Calculated properties

compound	space group	theory	bulk modulus B0 [GPa]
BiAuNaRb	Ama2, no. 40	HSE06 hybrid DFT	17
GaRuGe	F-43m, no. 216	HSE06 hybrid DFT	145